DFT results

GaIn2O6Y [R3] was studied in MACE-MPA-0 (machine-learned potential), where its mean atomic volume equals 13 Å³/atom.
CaO6PbZr2 [Amm2] (at 4 GPa) was studied in MACE-MPA-0 (machine-learned potential), where its mean atomic volume equals 14 Å³/atom.